Simulation summary

Q: What does rev-vdW-DF2 give for Ta4AlGe (I422) (remark: doubtful: it includes the strain energy of another functional's geometry)?
A: The formation energy is -0.21 eV/atom.

Q: What does r²SCAN give for Mn2FePtNi8 intermetallic (Cm)?
A: The formation energy is -0.23 eV/atom.

Q: What does PET-MAD-S 1.6 (machine-learned potential) give for barium lead fluoride (Ba2PbF6) (Immm)?
A: The formation energy is -3.68 eV/atom.

Task: estimate the r²SCAN+D3(BJ) result for NbAsSe5 (P2_1/m).
Answer: formation energy -0.48 eV/atom

Q: What does DFT-LDA give for Pd6TeS5 (R32) (remark: doubtful: it includes the strain energy of another functional's geometry)?
A: The formation energy is -0.30 eV/atom.

Task: estimate the r²SCAN-L result for TiNbRu3Al intermetallic (Amm2) (remark: doubtful: it includes the strain energy of another functional's geometry).
Answer: formation energy -0.67 eV/atom

Task: estimate the GGA-PBEsol result for Na3WO3F3 (R3).
Answer: formation energy -2.51 eV/atom

Task: estimate the r²SCAN result for silver manganese selenide (AgMnSe2) (P-3m1).
Answer: formation energy -0.52 eV/atom

Task: estimate the r²SCAN result for Ca5MgS6 (C2/m).
Answer: formation energy -2.30 eV/atom

Task: estimate the DFT-LDA result for calcium magnesium molybdenum oxide (CaMgMo2O8) (P422) (remark: doubtful: it includes the strain energy of another functional's geometry).
Answer: formation energy -2.69 eV/atom

Q: What does r²SCAN give for zirconium nickel silicide (ZrNiSi) (I4/mmm)?
A: The formation energy is -0.87 eV/atom.

Task: estimate the rMS-RPBEl result for ordered Zn0.5Hg0.5Pb4Se4Te (Amm2) (remark: doubtful: it includes the strain energy of another functional's geometry).
Answer: formation energy -0.34 eV/atom

Task: estimate the HSE result for Zr2VCo3 intermetallic (P6_3/mmc) (remark: doubtful: it includes the strain energy of another functional's geometry).
Answer: formation energy 0.01 eV/atom

Q: What does HSE give for Sc2Fe3Al intermetallic (P6_3/mmc) (remark: doubtful: it includes the strain energy of another functional's geometry)?
A: The formation energy is -0.10 eV/atom.

Q: What does HSE give for Ti3In intermetallic (Pm-3m) (remark: doubtful: it includes the strain energy of another functional's geometry)?
A: The formation energy is -0.11 eV/atom.

Q: What does r²SCAN+SOC give for ordered Ta2W0.5Mo2.5 (P4/mmm) (remark: doubtful: it includes the strain energy of another functional's geometry)?
A: The formation energy is -0.18 eV/atom.

Q: What does GGA-PBEsol give for bismuth indium oxide (BiInO3) (R3c)?
A: The formation energy is -1.43 eV/atom.

Task: estimate the PET-OMAD-S (machine-learned potential) result for Ag2CdGeSe3Te (Amm2).
Answer: formation energy -0.18 eV/atom

Task: estimate the SCAN+rVV10 result for Mg2Pb3Se3Te2 (Imm2) (remark: doubtful: it includes the strain energy of another functional's geometry).
Answer: formation energy -0.71 eV/atom

Task: estimate the SOGGA result for InAlGaP2As (C2).
Answer: formation energy -0.29 eV/atom

Q: What does r²SCAN give for Ba2Au6AgZn intermetallic (C2/m)?
A: The formation energy is -0.49 eV/atom.

Task: estimate the PET-OMat-S (machine-learned potential) result for scandium selenide (Sc6Se5) (C2/m).
Answer: formation energy -1.41 eV/atom

Task: estimate the r²SCAN result for Rh6NiPt intermetallic (Cmmm).
Answer: formation energy 0.00 eV/atom

Q: What does DFT-LDA give for ordered SrPb2O2Br1.5Cl0.5 (P1)?
A: The formation energy is -2.01 eV/atom.

Q: What does GGA-PBEsol give for Hf3CoGa3 intermetallic (C2/m)?
A: The formation energy is -0.54 eV/atom.

Q: What does DFT-LDA give for Ti8AgAuGa6 (I4/mmm) (remark: doubtful: it includes the strain energy of another functional's geometry)?
A: The formation energy is -0.46 eV/atom.

Task: estimate the r²SCAN+D3(BJ) result for a freestanding sheet of ordered GaSe0.5S0.5 (R3m) (layer number N = 1).
Answer: formation energy -0.69 eV/atom

Task: estimate the HSE result for scandium oxide (Sc6O5) (C2/m).
Answer: formation energy -2.69 eV/atom

Q: What does DFT-LDA give for Ag2PO4 (Fddd) (remark: doubtful: it includes the strain energy of another functional's geometry)?
A: The formation energy is -1.36 eV/atom.

Q: What does rVV10 give for a freestanding sheet of ordered InTe0.5Se0.5 (Cm) (layer number N = 1)?
A: The formation energy is -0.20 eV/atom.

Q: What does HSE give for MgGa intermetallic (P-6m2) (remark: doubtful: it includes the strain energy of another functional's geometry)?
A: The formation energy is -0.07 eV/atom.
Experimentally, MgGa (I41/a) has a formation enthalpy of -26 kJ/mol (referred to solid Mg and solid Ga).

Task: estimate the WC result for Na3H2I (Immm) (remark: doubtful: it includes the strain energy of another functional's geometry).
Answer: formation energy -0.60 eV/atom